{"compound": "triclinic PdAgF6", "space_group": "P-1", "system": "chlorine dopant on a fluorine site (site 1 of 6), sublattice concentration 1/36", "method": "SOGGA", "remark": "doubtful: it includes the strain energy of another functional's geometry", "ΔE_sub [eV]": 1.06}
{"compound": "hexagonal Ta2Nb3CN4", "space_group": "P-6m2", "system": "vanadium dopant on a niobium site (site 2 of 2), sublattice concentration 1/12", "method": "r2SCAN+rVV10", "ΔE_sub [eV]": 0.46}
{"compound": "tetragonal Au4Cu5", "space_group": "I4/mmm", "system": "platinum dopant on a copper site (next to 6 Au and 6 Cu), sublattice concentration 1/15", "method": "PBEsol", "ΔE_sub [eV]": -0.08}
{"compound": "β-ZnMoO4", "system": "gold dopant on a molybdenum site, sublattice concentration 1/4", "method": "r2SCAN+D3(BJ)", "ΔE_sub [eV]": 10.61}
{"compound": "rhombohedral TiCoPtAl", "space_group": "R3m", "system": "scandium dopant on a titanium site, sublattice concentration 1/8", "method": "r²SCAN", "ΔE_sub [eV]": 0.11}
{"compound": "Sc2CoSiGe", "space_group": "C2/m", "system": "Hf substituting for Sc (6-fold site), 1 in 12", "method": "r²SCAN", "ΔE_sub [eV]": 0.36}
{"compound": "monoclinic SnGe5", "space_group": "Cm", "system": "indium dopant on a tin site, sublattice concentration 1/6", "method": "PBEsol", "remark": "doubtful", "ΔE_sub [eV]": 0.32}
{"compound": "GeSi3C", "space_group": "R3m", "system": "Co substituting for Si (site 3 of 6), 1 in 18", "method": "r2SCAN+rVV10", "ΔE_sub [eV]": 0.35}
{"compound": "trigonal NaBa3Ru2O9", "space_group": "P-3m1", "system": "calcium dopant on a barium site (site 1 of 2), sublattice concentration 1/6", "method": "PET-OMAD-S (machine-learned potential)", "ΔE_sub [eV]": 0.48}
{"compound": "monoclinic TaTe4", "space_group": "C2/c", "system": "silver dopant on a tantalum site, sublattice concentration 1/6", "method": "LDA", "remark": "doubtful: it includes the strain energy of another functional's geometry", "ΔE_sub [eV]": 3.23}
{"compound": "triclinic LaY2Sc3O9", "space_group": "P1", "system": "calcium dopant on an yttrium site (site 1 of 2), sublattice concentration 1/4", "method": "PBEsol", "remark": "doubtful: it relaxed to a cell whose proportions differ from the given one's by over 8%", "ΔE_sub [eV]": 3.54}
{"compound": "rock-salt SnSe", "system": "copper dopant on a tin site, sublattice concentration 1/16", "method": "PBEsol", "ΔE_sub [eV]": 1.20}
{"compound": "hexagonal WMoIr3Co3", "space_group": "P-6m2", "system": "palladium dopant on a cobalt site, sublattice concentration 1/9", "method": "HSE06", "remark": "doubtful: it includes the strain energy of another functional's geometry", "ΔE_sub [eV]": -0.42}
{"compound": "In4Se3S", "space_group": "R3m", "system": "Pb substituting for In (site 1 of 4), 1 in 16", "method": "PET-OMat-S+D3(BJ) (machine-learned potential)", "ΔE_sub [eV]": 1.08}
{"compound": "hexagonal Pt2B", "space_group": "P63/mmc", "system": "bromine dopant on a boron site, sublattice concentration 1/8", "method": "r2SCAN+D3(BJ)", "ΔE_sub [eV]": 4.29}
{"compound": "monoclinic Mg3Au2Ag2", "space_group": "C2/m", "system": "calcium dopant on a magnesium site (next to 2 Ag, 6 Au and 6 Mg), sublattice concentration 1/12", "method": "LDA", "remark": "doubtful: it includes the strain energy of another functional's geometry", "ΔE_sub [eV]": 0.24}
{"compound": "triclinic Pb7Se2Te5", "space_group": "P-1", "system": "bismuth dopant on a lead site (site 1 of 4), sublattice concentration 1/14", "method": "AM05", "remark": "doubtful: it includes the strain energy of another functional's geometry", "ΔE_sub [eV]": 0.88}
{"compound": "rhombohedral CaMnC2O6", "space_group": "R-3", "system": "lanthanum dopant on a calcium site, sublattice concentration 1/4", "method": "PBEsol", "ΔE_sub [eV]": 1.28}
{"compound": "alpha-MnMoO4", "system": "gallium dopant on a manganese site (site 2 of 2), sublattice concentration 1/4", "method": "r²SCAN", "remark": "not the ground state", "ΔE_sub [eV]": 1.93}
{"compound": "monoclinic Cu2Ga2SeTe3", "space_group": "C2", "system": "lead dopant on a gallium site, sublattice concentration 1/8", "method": "r2SCAN+SOC", "remark": "doubtful: it includes the strain energy of another functional's geometry", "ΔE_sub [eV]": 1.27}
{"compound": "tetragonal BaZnAl3", "space_group": "I4mm", "system": "tin dopant on an aluminum site (5-fold site), sublattice concentration 1/15", "method": "HSE06", "ΔE_sub [eV]": -0.42}
{"compound": "Sc2Rh4Cu2B", "space_group": "I4/mmm", "system": "Ga substituting for B, 1 in 4", "method": "PBEsol", "ΔE_sub [eV]": 2.22}
{"compound": "tetragonal Co2ZrSi2", "space_group": "I4/mmm", "system": "magnesium dopant on a cobalt site, sublattice concentration 1/10", "method": "BLYP", "remark": "doubtful: it includes the strain energy of another functional's geometry", "ΔE_sub [eV]": 1.72}
{"compound": "tetragonal Ba2Ir2SnSi", "space_group": "P4mm", "system": "antimony dopant on a tin site, sublattice concentration 1/4", "method": "OFR2", "remark": "doubtful: it includes the strain energy of another functional's geometry", "ΔE_sub [eV]": -0.51}
{"compound": "CaIrO3", "space_group": "Cmcm", "system": "Fe substituting for Ir, 1 in 6", "method": "r2SCAN+rVV10", "remark": "doubtful: it includes the strain energy of another functional's geometry", "ΔE_sub [eV]": -1.93}
{"compound": "In2Ga5P7", "space_group": "Cm", "system": "Cd substituting for In (site 2 of 2), 1 in 4", "method": "LDA", "remark": "doubtful: it includes the strain energy of another functional's geometry", "ΔE_sub [eV]": 0.90}
{"compound": "δ′-Ti2N", "space_group": "I41/amd", "system": "Y substituting for Ti, 1 in 20", "method": "PBEsol", "ΔE_sub [eV]": 1.56}
{"compound": "tetragonal Sr4Nb3O10", "space_group": "I4/mmm", "system": "yttrium dopant on a strontium site (9-fold site), sublattice concentration 1/8", "method": "HSE06", "ΔE_sub [eV]": 0.96}
{"compound": "orthorhombic TaW6Mo", "space_group": "Cmmm", "system": "lead dopant on a molybdenum site, sublattice concentration 1/4", "method": "rev-vdW-DF2", "remark": "doubtful: it includes the strain energy of another functional's geometry", "ΔE_sub [eV]": 4.16}
{"compound": "cubic NbCoCuIn", "space_group": "F-43m", "system": "ruthenium dopant on a cobalt site, sublattice concentration 1/8", "method": "r2SCAN+rVV10", "ΔE_sub [eV]": -0.19}
{"compound": "tetragonal HfTa4C5", "space_group": "I4/m", "system": "boron dopant on a carbon site (next to 2 Hf and 4 Ta), sublattice concentration 1/15", "method": "PET-MAD-S 1.6 (machine-learned potential)", "ΔE_sub [eV]": 0.26}
{"compound": "hexagonal In2SeS", "space_group": "P63mc", "system": "tin dopant on an indium site (site 1 of 4), sublattice concentration 1/24", "method": "r2SCAN+rVV10", "ΔE_sub [eV]": 1.53}